At the HSE06 hybrid DFT level, BaRh3B2 (P6/mmm) ((0001) in-plane biaxial strain of +1%) (remark: without LO-TO splitting) shows a top optical phonon of 559 cm⁻¹.
At the DFT (PBEsol) level, YAuP (P-6m2) (remark: without LO-TO splitting) shows a top optical phonon of 310 cm⁻¹.
According to PET-OMat-S (machine-learned potential), V3WSi2C2 (P3m1) (remark: without LO-TO splitting) has a top optical phonon of 646 cm⁻¹.
At the HSE06 hybrid DFT level, LaCoP (I41md) (on the lattice of LaRhP) (remark: without LO-TO splitting) shows a top optical phonon of 318 cm⁻¹.
At the HSE06 hybrid DFT level, RhCuAg4 (Pmmm) (remark: without LO-TO splitting) shows a top optical phonon of 183 cm⁻¹.
According to HSE06 hybrid DFT, RbAgF5 (C2/m) (remark: doubtful: it relaxed to a cell whose proportions differ from the given one's by over 8%; without LO-TO splitting) has a top optical phonon of 620 cm⁻¹.
According to PET-OMat-S (machine-learned potential), La2BiSb (P4/mmm) (remark: without LO-TO splitting) has a top optical phonon of 119 cm⁻¹.
According to rVV10, ordered PtS0.6SeTe0.4 (P3m1) (under biaxial strain of -3% in the (0001) plane, other dimensions fixed) (remark: without LO-TO splitting) has a top optical phonon of 298 cm⁻¹.
According to PET-OMAD-S (machine-learned potential), MgBeGe2P4 (I-4) ((110) in-plane biaxial strain of +1%) (remark: without LO-TO splitting) has a top optical phonon of 528 cm⁻¹.
According to r2SCAN meta-GGA, Pb3CdTe4 (Pmmm) (+1% biaxial strain in the (001) plane) (remark: without LO-TO splitting) has a top optical phonon of 115 cm⁻¹.
According to r2SCAN meta-GGA, Ti2AgCuGa2 (P-6m2) (at 12 GPa) (remark: without LO-TO splitting) has a top optical phonon of 311 cm⁻¹.
At the GFN1-xTB (tight binding) level, SnPbGe3Si3 (Pm) (under biaxial strain of +1.6% in the (001) plane, other dimensions fixed) (remark: without LO-TO splitting) shows a top optical phonon of 311 cm⁻¹.